DFT results

formula & case & method & remark & Δ‡G at 25 °C (greatest increase from the reactants or any preceding local minimum) [kJ mol⁻¹] & per-bond log10 TST rate (rate in s⁻¹) for 1 M etchant at T = 25 °C \\
\hline
aqueous Si–N bond cleavage in Si(NH₂)₃-NH₂ (Si3N4 cluster model) by H2O with the assistance of NH₃ & 3 further explicit waters, etchant at 1 mol/L, associative path & ωB97M-V/C-PCM//B3LYP-D4 & this method missed its lab check; ωB97M-V's Si-N barriers are far below those from measured etch rates & 77.3 & -0.8 \\